Simulation summary

formula; space group; method; unit-cell parameter a [Å]; cell length b [Å]; unit cell dimension c [Å]; mass per unit volume [g cm⁻³]; mean NN distance [Å]; d_min(Bi–first shell) [Å]
BiBa₄AsO₈; Cmmm; HSE06; 5.844; 13.47; 5.915; 6.856; 2.188; 2.302